Relaxed structures from a DFT study of interstitial O near the interface of amorphous HfO2 on amorphous InGa3Zn2O8

They can include metastable forms and reference structures, such as a clean host or a free molecule. Learned potentials proposed many of the starting structures, and made any amorphous part.

A periodic cell (Ga30Hf40In10O161Zn20, charge +1, net moment 1 μB), relaxed in r2SCAN:
261
Lattice="11 0 0 0 11 0 0 0 25.96" pbc="T T T"
Ga 0.826 4.87 0.128
O 0.603 1.314 0.353
Ga 1.776 9.371 0.534
O 4.49 5.759 0.702
O 4.297 10.997 0.669
O 10.231 5.857 0.915
O 0.422 8.135 0.856
O 3.416 8.475 0.89
Zn 4.771 1.894 0.98
In 9.727 2.43 1.079
O 7.674 9.976 1.299
O 1.786 5.553 1.602
Zn 7.281 0.851 1.732
O 7.142 5.841 1.675
Zn 7.026 7.988 1.765
In 9.764 9.79 1.803
O 1.045 10.379 1.941
Zn 5.669 4.568 1.99
Ga 1.391 1.276 2.106
Ga 4.501 9.794 2.106
O 3.136 2.034 2.16
O 6.22 2.636 2.154
Ga 0.469 6.785 2.249
O 0.542 3.002 2.323
O 8.94 7.776 2.339
In 3.449 6.809 2.377
O 9.326 0.847 2.466
Zn 2.51 3.855 2.541
Ga 8.836 5.659 2.508
O 8.956 3.75 2.618
O 5.229 8.086 2.856
O 5.767 0.073 3.017
O 1.688 7.852 3.134
O 4.173 4.888 3.26
O 10.516 5.839 3.537
O 3.342 10.193 3.49
Zn 7.524 2.928 3.626
Zn 4.044 1.061 3.7
Ga 1.508 9.656 3.712
Ga 10.981 4.043 3.783
O 10.293 9.603 3.97
O 1.162 0.743 4.068
O 8.092 6.046 4.297
O 1.746 4.318 4.381
In 10.065 0.748 4.49
In 9.024 7.928 4.489
Ga 6.708 10.614 4.508
Ga 5.448 7.798 4.728
O 7.066 8.847 4.741
O 3.494 6.954 4.78
Ga 3.303 5.093 4.899
O 8.012 0.902 4.973
O 10.219 2.902 5.02
O 6.642 3.522 5.185
O 3.676 2.033 5.284
Ga 7.224 5.183 5.624
O 1.641 9.332 5.585
O 5.805 6.325 5.768
O 5.848 0.219 6.033
In 1.93 1.139 6.003
Ga 2.781 8.029 6.098
Zn 5.104 2.824 6.219
O 9.787 7.813 6.428
O 4.58 8.638 6.382
O 10.784 0.27 6.55
Zn 0.013 9.277 6.639
O 3.193 4.71 6.723
Ga 7.475 1.066 6.788
Ga 10.497 3.262 6.783
O 10.823 5.017 7.203
Ga 4.745 10.315 7.156
O 1.106 2.53 7.344
O 8.128 5.138 7.28
O 4.49 4.435 7.365
O 3.038 10.968 7.422
Ga 9.527 6.37 7.514
Zn 5.489 7.07 7.49
O 6.348 2.273 7.643
O 9.122 2.254 7.591
O 2.1 7.35 7.665
Zn 1.583 5.411 7.764
O 8.285 10.701 7.821
Ga 9.931 0.535 8.227
O 7.173 7.625 8.302
O 0.394 9.761 8.631
In 7.747 3.563 8.693
O 5.719 10.418 8.711
Ga 7.435 9.355 8.878
Ga 2.194 10.254 8.91
Zn 1.802 2.486 9.057
O 4.545 6.57 9.116
O 10.166 6.843 9.198
Zn 5.501 1.457 9.251
O 3.846 2.668 9.301
Ga 4.269 4.544 9.356
Ga 2.799 7.296 9.454
O 2.39 5.341 9.598
O 3.459 9.098 9.591
O 6.162 4.566 9.84
Ga 10.711 8.573 9.929
O 1.986 0.657 10.033
O 9.944 0.973 10.049
O 7.199 1.97 10.092
O 8.983 9.281 10.103
In 6.431 6.695 10.205
O 8.937 4.101 10.43
O 1.319 7.795 10.595
O 6.497 8.878 10.582
Ga 4.888 9.838 10.617
Ga 9.608 5.826 10.66
O 1.271 3.046 10.811
O 4.918 0.659 10.931
Ga 8.35 0.902 11.042
Zn 0.49 0.353 11.166
In 3.315 1.955 11.293
O 8.24 6.836 11.267
Ga 1.875 4.762 11.44
Zn 7.193 3.488 11.518
O 3.717 4.141 11.492
O 0.01 5.24 11.689
Ga 8.074 8.787 11.718
O 5.185 6.763 11.925
O 0.065 9.562 11.9
In 10.277 3.109 12
O 7.864 10.641 12.274
O 4.58 9.442 12.412
O 8.322 2.115 12.497
Ga 1.12 8.027 12.494
Ga 4.802 5.136 12.562
O 10.991 1.287 12.814
O 2.142 6.319 12.808
O 2.845 0.916 12.995
O 6.266 4.139 13.002
Zn 5.758 8.118 13.206
O 1.429 3.725 13.304
O 10.602 7.347 13.402
O 7.647 8.242 13.42
Zn 10.354 10.405 13.491
Zn 3.443 10.185 13.682
O 9.8 4.117 13.837
Hf 0.289 5.484 13.873
O 2.116 8.618 14.042
Hf 7.431 0.812 14.114
Hf 1.555 1.936 14.12
O 4.304 5.244 14.378
Zn 8.959 7.406 14.585
O 5.729 2.025 14.711
Hf 3.184 6.932 14.717
O 8.93 10.67 14.786
O 4.927 7.97 14.945
Hf 5.761 4.015 15.052
O 0.561 10.831 15.052
O 8.463 2.13 15.348
O 6.125 10.611 15.254
O 1.679 5.666 15.374
O 3.024 2.421 15.509
O 7.36 5.053 15.585
O 10.085 5.935 15.604
O 3.309 10.549 15.567
O 0.379 2.243 15.749
Hf 9.159 4.07 15.826
Hf 9.956 0.858 16.123
Hf 4.599 0.985 16.117
O 7.947 7.862 16.178
Hf 1.549 9.473 16.181
Hf 6.176 8.873 16.438
O 2.699 7.69 16.597
O 10.982 8.105 16.689
O 5.411 3.969 17.031
O 10.967 4.135 17.08
Hf 0.69 6.211 17.089
Hf 1.833 3.005 17.16
O 5.472 7.195 17.533
O 10.169 10.387 17.501
O 5.952 1.224 17.599
O 8.447 4.285 17.729
Hf 9.14 8.507 17.745
Hf 6.86 5.643 17.798
O 9.517 1.842 17.884
O 3.501 1.887 17.894
O 4.952 9.726 17.925
O 7.51 9.73 17.877
O 2.143 10.095 17.914
O 2.193 4.843 18.016
Hf 3.684 8.094 18.435
O 1.048 1.786 18.551
O 8.237 6.866 18.694
Hf 5.279 2.86 18.795
Hf 10.056 3.661 18.917
O 10.749 5.785 18.913
O 1.653 7.528 18.98
Hf 6.409 10.959 19.208
Hf 10.071 0.424 19.257
Hf 2.683 0.514 19.322
O 6.089 4.784 19.418
O 10.135 8.462 19.543
O 3.838 6.47 19.664
O 6.92 2.113 19.784
Hf 1.78 5.637 19.923
O 4.636 0.948 19.986
O 3.259 9.437 20.088
O 8.354 10.823 20.111
O 0.775 10.813 20.194
O 0.737 3.909 20.317
O 8.866 4.545 20.289
O 4.188 3.46 20.422
O 9.866 2.092 20.451
Hf 9.457 6.525 20.454
Hf 0.968 8.793 20.507
O 6.129 9.763 20.907
O 2.374 1.615 21.123
Hf 4.738 5.342 21.171
Hf 7.592 3.279 21.273
O 0.402 6.81 21.269
O 8.048 7.712 21.317
Hf 0.566 2.286 21.515
O 2.657 5.614 21.743
Hf 8.082 9.657 21.802
Hf 4.37 9.07 21.856
O 10.25 9.485 21.931
Hf 4.212 2.027 21.993
O 6.631 4.926 21.978
O 5.277 7.201 22.004
O 2.273 8.463 22.14
O 6.22 2.162 22.5
O 9.122 5.755 22.503
O 4.235 10.986 22.522
O 8.699 2.8 22.906
O 4.232 3.985 22.891
Hf 7.213 6.71 22.94
O 0.489 3.475 23.109
Hf 1.618 6.791 23.064
O 0.425 0.941 23.214
O 7.116 8.758 23.453
O 8.646 10.783 23.484
Hf 10.641 10.171 23.732
Hf 9.669 4.349 23.814
O 3.172 1.733 24.022
O 0.335 8.234 23.98
O 4.242 8.941 24.001
Hf 7.094 2.231 24.4
O 5.763 5.98 24.443
O 3.069 6.362 24.403
O 0.272 5.806 24.475
Hf 3.924 10.88 24.557
O 6.064 0.345 24.693
Hf 1.265 2.17 24.657
O 8.392 6.738 24.747
Hf 4.115 4.491 24.771
O 8.018 3.99 24.991
O 1.921 10.325 24.952
Hf 7.469 9.959 25.128
Hf 4.608 7.472 25.321
O 5.418 3.037 25.419
Hf 10.155 7.375 25.37
O 10.65 3.495 25.501
O 2.307 3.826 25.473
O 9.57 9.443 25.486
Zn 7.198 5.53 25.767
O 8.189 1.347 25.902
O 6.241 8.414 25.957

A periodic cell (Ga30Hf40In10O161Zn20), relaxed in r2SCAN:
261
Lattice="11 0 0 0 11 0 0 0 25.96" pbc="T T T"
Ga 0.794 4.904 0.089
O 0.573 1.289 0.309
Ga 1.761 9.368 0.552
O 4.299 10.994 0.676
O 4.457 5.775 0.764
O 10.204 5.879 0.88
O 0.363 8.175 0.871
O 3.377 8.47 0.946
Zn 4.771 1.896 0.953
In 9.709 2.418 1.041
O 7.667 9.993 1.281
O 1.76 5.616 1.548
Zn 7.274 0.857 1.736
O 7.129 5.828 1.673
Zn 7.017 8.011 1.75
In 9.752 9.793 1.808
Zn 5.63 4.574 1.991
O 1.04 10.395 1.954
Ga 1.374 1.275 2.071
O 3.107 2.061 2.114
O 6.224 2.642 2.125
Ga 4.502 9.795 2.124
Ga 0.442 6.806 2.245
O 0.5 2.977 2.254
Zn 2.41 3.908 2.356
O 8.915 7.795 2.353
O 9.312 0.856 2.47
Ga 8.816 5.694 2.511
In 3.434 6.788 2.535
O 8.978 3.765 2.607
O 5.293 8.143 2.802
O 5.756 0.125 3.022
O 1.63 7.867 3.165
O 4.115 4.748 3.257
O 10.499 5.824 3.498
O 3.338 10.262 3.495
Zn 4.032 1.127 3.647
Zn 7.517 2.983 3.587
Ga 10.876 3.998 3.716
Ga 1.509 9.669 3.727
O 10.287 9.62 3.976
O 1.171 0.778 4.071
O 1.636 4.277 4.277
O 8.1 6.059 4.296
In 10.058 0.745 4.505
In 8.987 7.963 4.514
Ga 6.667 10.654 4.528
O 3.66 7.101 4.645
Ga 5.447 7.798 4.722
O 7.044 8.896 4.772
Ga 3.318 4.227 4.859
O 8.022 0.86 5.026
O 10.168 2.891 5.019
O 6.637 3.563 5.134
O 3.659 2.326 5.184
Ga 7.246 5.2 5.648
O 1.69 9.351 5.592
O 5.918 6.404 5.827
O 5.745 0.346 5.99
In 1.91 1.104 6.003
Ga 2.842 7.985 6.012
Zn 5.24 2.738 6.251
O 9.808 7.819 6.425
O 4.599 8.659 6.436
O 10.848 0.279 6.559
O 3.337 4.92 6.594
Zn 0.07 9.248 6.655
Ga 7.525 1.016 6.836
Ga 10.53 3.278 6.77
O 10.861 5.033 7.187
Ga 4.769 10.325 7.171
O 1.21 2.623 7.264
O 4.499 4.355 7.308
O 8.19 5.111 7.277
O 3.073 0.052 7.409
Ga 9.56 6.377 7.525
Zn 5.529 7.147 7.512
O 9.214 2.245 7.631
O 2.113 7.358 7.597
O 6.452 2.267 7.651
Zn 1.657 5.408 7.655
O 8.367 10.661 7.817
Ga 9.991 0.514 8.257
O 7.232 7.615 8.346
O 0.407 9.779 8.636
O 5.83 10.437 8.637
In 7.806 3.555 8.716
Ga 7.443 9.357 8.913
Ga 2.225 10.274 8.889
Zn 1.838 2.52 9.026
O 4.558 6.556 9.088
O 10.187 6.871 9.206
Zn 5.551 1.415 9.274
O 3.862 2.685 9.273
Ga 4.295 4.543 9.296
Ga 2.812 7.303 9.395
O 2.403 5.335 9.541
O 3.507 9.113 9.505
O 6.179 4.55 9.818
O 1.995 0.679 9.999
Ga 10.725 8.601 9.964
O 9.979 0.958 10.078
O 7.257 1.974 10.102
In 6.447 6.675 10.211
O 8.985 9.298 10.153
O 8.96 4.121 10.454
O 1.362 7.816 10.574
O 6.468 8.881 10.601
Ga 9.625 5.851 10.667
Ga 4.836 9.806 10.743
O 1.236 3.051 10.775
O 4.915 0.618 10.927
Ga 8.376 0.888 11.056
Zn 0.542 0.38 11.186
In 3.366 1.937 11.254
O 8.253 6.841 11.281
Ga 1.878 4.756 11.385
Zn 7.21 3.463 11.523
O 3.692 4.109 11.492
O 0.039 5.265 11.68
Ga 8.035 8.779 11.75
O 5.245 6.671 11.923
O 0.122 9.572 11.896
In 10.297 3.107 11.988
O 7.835 10.649 12.287
O 4.381 9.22 12.407
O 8.361 2.104 12.517
Ga 1.168 8.027 12.489
Ga 4.804 5.075 12.55
O 0.017 1.288 12.837
O 2.161 6.331 12.807
O 2.859 0.928 12.977
O 6.25 4.055 13.014
Zn 5.729 8.06 13.225
O 1.436 3.736 13.288
O 10.615 7.359 13.382
O 7.627 8.251 13.45
Zn 10.377 10.39 13.487
Zn 3.458 10.187 13.671
O 9.815 4.127 13.827
Hf 0.302 5.498 13.852
Hf 7.452 0.811 14.106
Hf 1.593 1.962 14.101
O 2.083 8.595 14.108
O 4.3 5.218 14.369
Zn 8.948 7.405 14.554
O 5.75 2.006 14.739
Hf 3.193 6.919 14.714
O 8.945 10.673 14.781
O 4.93 7.928 14.995
Hf 5.744 3.996 15.057
O 0.551 10.797 15.065
O 8.494 2.136 15.348
O 6.133 10.597 15.26
O 1.684 5.649 15.368
O 3.067 2.438 15.506
O 7.345 5.044 15.583
O 10.09 5.945 15.593
O 3.306 10.552 15.551
O 0.434 2.212 15.754
Hf 9.153 4.086 15.804
Hf 9.978 0.855 16.114
Hf 4.616 0.958 16.119
O 7.955 7.837 16.189
Hf 1.561 9.448 16.159
Hf 6.187 8.854 16.423
O 2.699 7.653 16.616
O 10.989 8.099 16.706
O 5.417 3.982 17.053
O 10.968 4.124 17.063
Hf 0.694 6.201 17.073
Hf 1.85 2.997 17.151
O 10.15 10.382 17.501
O 5.967 1.224 17.604
O 5.488 7.198 17.576
O 8.455 4.287 17.726
Hf 9.142 8.495 17.743
Hf 6.858 5.634 17.805
O 9.533 1.839 17.882
O 3.511 1.873 17.89
O 4.95 9.736 17.904
O 7.51 9.711 17.885
O 2.164 10.071 17.909
O 2.191 4.835 18.016
Hf 3.688 8.097 18.431
O 1.065 1.779 18.551
O 8.241 6.855 18.707
Hf 5.28 2.85 18.796
Hf 10.062 3.659 18.902
O 10.755 5.783 18.909
O 1.659 7.532 19.001
Hf 6.408 10.947 19.197
Hf 10.068 0.418 19.25
Hf 2.687 0.498 19.307
O 6.116 4.763 19.445
O 10.13 8.458 19.552
O 3.836 6.452 19.658
O 6.921 2.109 19.785
Hf 1.778 5.638 19.916
O 4.638 0.943 19.986
O 3.274 9.432 20.095
O 8.35 10.823 20.105
O 0.776 10.806 20.185
O 0.744 3.906 20.312
O 8.881 4.54 20.297
O 9.876 2.086 20.439
O 4.187 3.456 20.426
Hf 9.451 6.527 20.455
Hf 0.964 8.791 20.506
O 6.123 9.759 20.901
O 2.377 1.598 21.119
Hf 4.724 5.34 21.171
Hf 7.566 3.305 21.253
O 0.394 6.81 21.277
O 8.04 7.713 21.325
Hf 0.572 2.279 21.495
O 2.652 5.622 21.745
Hf 8.075 9.662 21.794
Hf 4.37 9.07 21.868
O 10.242 9.49 21.932
Hf 4.203 2.018 21.994
O 6.609 4.936 22
O 5.264 7.199 22.004
O 2.269 8.474 22.143
O 6.207 2.17 22.492
O 9.097 5.767 22.514
O 4.236 10.981 22.535
O 8.681 2.802 22.881
O 4.206 3.979 22.897
Hf 7.185 6.728 22.948
O 0.487 3.473 23.09
Hf 1.615 6.805 23.062
O 0.426 0.943 23.203
O 7.082 8.784 23.431
O 8.633 10.796 23.472
Hf 10.63 10.182 23.731
Hf 9.661 4.339 23.782
O 3.161 1.727 24.029
O 0.333 8.249 23.983
O 4.226 8.928 24.024
Hf 7.08 2.243 24.384
O 0.245 5.819 24.442
O 3.05 6.367 24.421
O 5.726 5.987 24.474
Hf 1.256 2.18 24.642
Hf 3.911 10.867 24.567
O 6.053 0.362 24.693
Hf 4.105 4.508 24.767
O 8.35 6.792 24.753
O 8.011 4.006 24.967
O 1.919 10.313 24.966
Hf 7.452 9.967 25.114
O 5.41 3.053 25.409
Hf 10.13 7.392 25.355
Hf 4.566 7.477 25.396
O 10.64 3.504 25.478
O 2.292 3.836 25.489
O 9.548 9.457 25.467
Zn 7.193 5.537 25.764
O 8.178 1.361 25.886
O 6.224 8.427 25.934

A periodic cell (Ga30Hf40In10O161Zn20, charge -1, net moment 1 μB), relaxed in r2SCAN:
261
Lattice="11 0 0 0 11 0 0 0 25.96" pbc="T T T"
O 6.201 8.46 -0.001
Ga 0.828 4.931 0.116
O 0.624 1.447 0.521
Ga 1.771 9.463 0.591
O 4.258 10.994 0.64
O 4.465 5.765 0.748
O 10.263 5.939 0.884
O 0.35 8.268 0.895
O 3.36 8.488 0.908
Zn 4.818 1.85 1.023
In 9.759 2.477 1.123
O 7.801 9.957 1.229
O 1.799 5.665 1.565
Zn 7.341 0.848 1.676
O 7.154 5.907 1.695
Zn 7.053 8.035 1.761
In 9.812 9.824 1.884
Zn 5.654 4.62 1.978
O 1.046 10.452 2.011
O 6.236 2.712 2.064
Ga 4.501 9.841 2.107
O 3.201 2.013 2.184
Zn 2.635 3.897 2.21
Ga 1.433 1.35 2.264
Ga 0.483 6.883 2.251
O 8.957 7.808 2.41
O 0.757 3.183 2.519
O 8.937 3.828 2.477
Ga 8.881 5.721 2.543
In 3.438 6.81 2.519
O 9.282 0.932 2.557
O 5.857 0.09 2.816
O 5.229 8.128 2.792
O 4.086 4.762 3.24
O 1.698 7.929 3.172
Zn 7.505 3.124 3.484
O 10.581 5.876 3.501
O 3.356 10.254 3.499
Ga 1.506 9.744 3.795
Zn 3.963 1.108 3.892
Ga 0.223 4.212 3.979
O 10.289 9.691 4.013
O 1.19 0.835 4.149
O 8.193 6.047 4.324
Ga 6.624 10.738 4.438
In 10.026 0.843 4.587
In 8.952 8.026 4.556
O 3.657 6.826 4.722
Ga 5.436 7.846 4.668
O 6.997 8.97 4.69
O 1.698 4.862 4.947
O 10.206 3.036 5.011
O 6.596 3.603 5.03
Ga 3.535 4.695 5.066
O 3.466 2.532 5.168
O 7.986 0.695 5.268
O 5.27 0.494 5.465
Ga 7.242 5.194 5.622
O 1.621 9.265 5.61
O 6.027 6.524 5.762
Ga 2.781 7.918 5.933
Zn 5.174 2.783 6.145
In 1.83 1.508 6.164
O 4.524 8.686 6.247
O 10.873 0.48 6.527
O 9.609 8.068 6.505
Zn 10.983 9.422 6.671
Ga 10.294 3.573 6.779
O 4.224 4.517 6.82
Zn 1.362 5.426 6.838
Ga 4.658 10.422 6.837
O 10.46 5.374 6.935
Ga 7.438 0.726 7.053
O 1.153 3.315 7.148
O 3.078 0.167 7.336
O 7.97 5.12 7.328
O 2.147 7.073 7.433
Zn 5.635 7.343 7.405
O 6.422 2.199 7.536
Ga 9.177 6.624 7.614
O 9.3 2.461 7.831
O 6.22 10.418 7.834
O 8.659 10.799 8.084
O 7.435 7.598 8.245
Ga 10.198 0.85 8.408
O 1.055 1.151 8.646
O 0.456 9.595 8.599
In 7.695 3.563 8.743
Ga 4.232 4.684 8.761
O 4.573 6.672 8.842
Ga 7.616 9.36 8.832
Ga 2.139 10.429 8.799
Zn 1.719 3.02 8.953
Zn 5.403 1.643 9.115
O 3.756 2.844 9.101
O 10.098 6.843 9.254
Ga 2.728 7.255 9.251
O 3.445 9.101 9.271
O 6.003 4.589 9.582
O 2.528 5.357 9.618
Ga 10.733 8.537 9.943
In 6.342 6.636 10.106
O 7.08 2.04 10.163
O 8.988 9.264 10.214
O 9.876 1.097 10.333
O 6.383 8.925 10.328
O 2.068 0.291 10.441
O 4.743 0.525 10.464
O 8.845 4.111 10.543
O 1.368 7.771 10.563
Ga 4.674 9.718 10.608
Ga 9.549 5.832 10.718
O 1.257 3.054 10.812
Ga 8.195 0.892 11.073
In 3.299 1.94 11.113
O 8.099 6.81 11.226
Zn 0.395 0.303 11.278
Ga 1.928 4.796 11.383
Zn 7.282 3.479 11.664
O 3.594 3.94 11.742
O 0.006 5.218 11.673
Ga 7.906 8.769 11.678
O 5.153 6.643 11.837
O 0.049 9.481 11.93
In 10.32 3.006 11.985
O 7.573 10.631 12.245
O 4.386 9.251 12.329
Ga 4.792 5.026 12.495
Ga 1.143 7.977 12.463
O 8.326 2.031 12.587
O 2.115 6.293 12.801
O 3.065 1.022 12.983
O 0.1 1.247 12.981
O 6.238 4.069 13.072
Zn 5.659 8.015 13.166
O 1.357 3.718 13.383
O 10.574 7.317 13.385
O 7.556 8.234 13.386
Zn 10.352 10.26 13.528
Zn 3.427 10.192 13.61
O 9.728 4.097 13.798
Hf 0.244 5.442 13.843
Hf 7.433 0.778 14.107
Hf 1.743 1.977 14.099
O 2.097 8.579 14.059
O 4.271 5.242 14.33
Zn 8.926 7.44 14.493
Hf 3.161 6.896 14.687
O 5.788 1.971 14.774
O 8.892 10.618 14.769
O 4.906 7.923 14.952
Hf 5.578 3.94 15.095
O 0.408 10.547 15.122
O 1.648 5.655 15.347
O 6.084 10.552 15.264
O 8.554 2.083 15.365
O 3.234 2.567 15.518
O 3.204 10.627 15.495
O 7.222 4.977 15.626
O 10.041 5.894 15.596
O 0.659 1.947 15.828
Hf 9.047 4.069 15.77
Hf 10.002 0.785 16.103
Hf 4.631 0.899 16.129
O 7.972 7.833 16.137
Hf 1.583 9.381 16.172
Hf 6.176 8.802 16.391
O 2.734 7.627 16.61
O 10.989 8.034 16.743
O 10.95 4.01 16.985
Hf 0.635 6.114 17.04
O 5.366 3.96 17.114
Hf 1.893 2.938 17.17
O 10.069 10.338 17.535
O 5.988 1.195 17.614
O 5.497 7.162 17.566
O 8.448 4.235 17.73
Hf 9.13 8.444 17.738
Hf 6.832 5.565 17.816
O 4.912 9.72 17.833
O 3.513 1.782 17.885
O 9.581 1.791 17.887
O 7.463 9.627 17.898
O 2.136 10.051 17.921
O 2.156 4.794 18.005
Hf 3.698 8.058 18.427
O 1.091 1.792 18.64
O 8.233 6.799 18.69
Hf 5.282 2.796 18.827
Hf 10.082 3.606 18.882
O 10.755 5.715 18.891
O 1.68 7.499 19.015
Hf 6.415 10.903 19.183
Hf 10.081 0.392 19.268
Hf 2.684 0.459 19.332
O 6.131 4.699 19.481
O 10.128 8.384 19.547
O 3.855 6.396 19.635
O 6.932 2.065 19.806
Hf 1.788 5.604 19.906
O 4.642 0.919 19.993
O 3.313 9.403 20.085
O 8.351 10.778 20.088
O 0.782 10.751 20.198
O 8.898 4.495 20.29
O 4.159 3.425 20.427
O 0.739 3.896 20.356
Hf 9.452 6.479 20.448
O 9.884 2.055 20.464
Hf 0.956 8.739 20.494
O 6.121 9.715 20.88
O 2.374 1.547 21.168
Hf 4.737 5.311 21.174
Hf 7.59 3.272 21.264
O 0.397 6.766 21.274
O 8.036 7.661 21.321
Hf 0.583 2.276 21.532
O 2.668 5.603 21.733
Hf 8.064 9.617 21.772
Hf 4.376 9.048 21.872
O 10.23 9.433 21.913
Hf 4.213 2.006 22.005
O 6.628 4.912 22.009
O 5.258 7.17 22.01
O 2.283 8.444 22.116
O 6.222 2.162 22.512
O 9.115 5.739 22.528
O 4.276 10.97 22.537
O 8.716 2.788 22.895
O 4.226 3.976 22.897
Hf 7.198 6.69 22.962
O 0.545 3.453 23.149
Hf 1.639 6.779 23.056
O 0.386 0.958 23.268
O 7.051 8.755 23.413
O 8.614 10.774 23.42
Hf 10.624 10.159 23.692
Hf 9.699 4.321 23.798
O 3.169 1.738 24.022
O 0.413 8.259 23.99
O 4.179 8.928 24.032
Hf 7.105 2.242 24.407
O 0.274 5.821 24.446
O 3.073 6.341 24.41
O 5.758 5.989 24.493
Hf 3.926 10.879 24.567
O 6.089 0.35 24.723
Hf 1.28 2.139 24.723
Hf 4.142 4.49 24.776
O 8.379 6.836 24.761
O 8.021 4.038 24.946
O 1.885 10.451 25.01
Hf 7.481 9.927 25.085
Hf 10.174 7.417 25.349
O 5.426 3.027 25.393
Hf 4.563 7.48 25.394
O 9.575 9.454 25.377
O 10.67 3.53 25.521
O 2.334 3.821 25.567
Zn 7.248 5.562 25.794
O 8.246 1.404 25.9
